{"compound": "hexagonal La2O3", "space_group": "P-3m1", "system": "F on O's site next to Zr on La's site, charge +1, spin 1/2, on the O site with 6 La at a mean 2.73 Å, about C1 symmetry, nucleus: La with 7 O at 2.31 to 2.80 Å, 3.73 Å from the atom with the most spin", "method": "HSE06", "remark": "hardly checked against measurements for such a metal; the isotropic part lacks core polarization", "smallest-magnitude principal value of the ¹³⁹La hyperfine tensor [MHz]": 47.7, "intermediate-magnitude principal value of the ¹³⁹La hyperfine tensor [MHz]": 50.0, "largest-magnitude principal value of the ¹³⁹La hyperfine tensor [MHz]": 51.2}
{"compound": "monoclinic hafnium oxide", "system": "La-W pair (La_{Hf}–W_{Hf}), charge -1, spin 1, about C1 symmetry, nucleus: La with 7 O at 2.24 to 2.45 Å, part of the defect, 3.36 Å from the atom with the most spin", "method": "HSE06", "remark": "hardly checked against measurements for such a metal; the isotropic part lacks core polarization", "smallest-magnitude principal value of the ¹³⁹La hyperfine tensor [MHz]": 3.85, "intermediate-magnitude principal value of the ¹³⁹La hyperfine tensor [MHz]": 4.47, "largest-magnitude principal value of the ¹³⁹La hyperfine tensor [MHz]": 5.85}